Calculations on Ni15Al4Ge (space group P4/mmm) with r2SCAN yield a heat of formation of -0.39 eV/atom.
With r2SCAN, we obtain for tetragonal NbK2OF5 (space group I4) a heat of formation of -3.22 eV/atom.
With r2SCAN+rVV10, we obtain for cubic EuLiK2I6 (space group Fm-3m) a heat of formation of -1.43 eV/atom.
Calculations on tetragonal CrLi6Cl8 (space group I4/mmm) with r2SCAN+U yield a heat of formation of -1.91 eV/atom.